Calculated properties

r2SCAN gives BaNbF7 (P2_1/m, monoclinic) a frequency of the strongest IR mode of 509 cm-1, an integrated intensity of the strongest infrared absorption band of 716 km/mol, a sum of IR intensities of 2958 km/mol and a highest polar longitudinal optical phonon frequency of 671 cm-1.
r2SCAN+rVV10 and r2SCAN predicts that BaAsSe$_3$ (P2$_1$/c, #14) has a frequency of the strongest IR mode of 305 cm-1, an integrated intensity of the strongest infrared absorption band of 103 km/mol, a sum of IR intensities of 557 km/mol and a highest polar longitudinal optical phonon frequency of 324 cm-1.